Calculated properties

olivine FePO4 (space group Pnma), (110) surface, ending in O over O, P, half a plane of O, Fe, half a plane of O, O, O and P, from the bulk band edges by HSE06 => ionization potential (IP) 11.35 eV
orthorhombic Zr2CuZn3 (space group No. 25), (010) surface, outermost layer ZrCuZn, subsurface ZrZn2 by r2SCAN => electron work function 4.25 eV
ScGeSbO6 (space group P42nm), N on O's site, site 4c at 0.18 0.18 0.49, in the growth that favours it most by r²SCAN with HSE06 band edges => ΔH_f (E_F = E_VBM + E_g/2) 3.67 eV
orthorhombic NbFeAs (space group No. 62), (100) surface, outermost layer Nb, subsurface Fe by r2SCAN => Fe magnetic moment (topmost sites, within atomic spheres) 2.66 μB